| Formula | Space group | Theory | Average volume per atom [Å^3/atom] |
|---|---|---|---|
| TlAl3As4 | Pmn21 | r2SCAN+rVV10 | 24.3 |
| MgAl2GeSe2 | I-4m2 | r2SCAN+rVV10 | 24.4 |